First-principles data

compound, method, depth of the first electron [eV], optical depth of the first electron [eV], correlation energy U [eV], binding energy [eV]
fourfold-coordinated O adjacent to Sn and Nb in HfO2 at Δμ(O) = −3 eV, "VASP (PBEsol, Makov-Payne)", 1.07, 1.76, 0.365, 0.0152